Calculated properties

Ta1 V4 W5 in P4/mmm / r2SCAN / density of states within about 0.2 eV of the Fermi level: 0.786 states/eV per atom / shear modulus (Hill average): 55.52 GPa / Young's modulus (Hill average): 155.4 GPa / elastic constant C11: 373.8 GPa / elastic constant C12: 196.4 GPa / elastic constant C13: 199.4 GPa
ferroelectric LiNbO3 in R3c, +4.5% shear strain between [0001] and [11-20] / HSE06 / mean distance to the nearest neighbour: 1.893 Å / shortest distance from Li to its first shell of neighbours: 2.008 Å / longest distance from Li to its first shell of neighbours: 2.241 Å